Computed values

## tetragonal Cu4PdY5 [P4/mmm]
r2SCAN results
reflectance (450 nm): 33 %
reflectance (550 nm): 38 %
reflectance (633 nm): 53 %
reflectance (650 nm): 58 %

## orthorhombic As3La4O4 [Amm2]
r2SCAN results
reflectance (450 nm): 27 %
reflectance (550 nm): 23 %
reflectance (633 nm): 25 %
reflectance (650 nm): 25 %

## hexagonal Hf6In2Pt [P-62m]
r2SCAN results
reflectance (450 nm): 50 %
reflectance (550 nm): 49 %
reflectance (633 nm): 50 %
reflectance (650 nm): 50 %

## orthorhombic InLa2Zn5 [Cmcm]
r2SCAN results
reflectance (450 nm): 58 %
reflectance (550 nm): 57 %
reflectance (633 nm): 56 %
reflectance (650 nm): 56 %

## orthorhombic Au6GaZn5 [Cmmm]
r2SCAN results
reflectance (450 nm): 69 %
reflectance (550 nm): 70 %
reflectance (633 nm): 73 %
reflectance (650 nm): 74 %

## monoclinic BiLa4N2Sb2 [C2/m]
r²SCAN+rVV10 results
reflectance (450 nm): 36 %
reflectance (550 nm): 39 %
reflectance (633 nm): 39 %
reflectance (650 nm): 39 %

## Y2NiIr [P21/m]
r2SCAN results
reflectance (450 nm): 56 %
reflectance (550 nm): 59 %
reflectance (633 nm): 59 %
reflectance (650 nm): 59 %

## FePt3 [P63/mmc]
r2SCAN results
reflectance (450 nm): 65 %
reflectance (550 nm): 68 %
reflectance (633 nm): 68 %
reflectance (650 nm): 68 %